Calculations on a free-standing (001) film of 6 cation layers cut from monoclinic (P21/c) HfO2 (with 1 HCl taken up on each face per 26 Å² cell) with LDA on r²SCAN+rVV10 geometries (remark: not checked against measurements; sensitive to the arrangement of H) yield a magnitude of the difference between its faces' vacuum levels of 0.00 eV.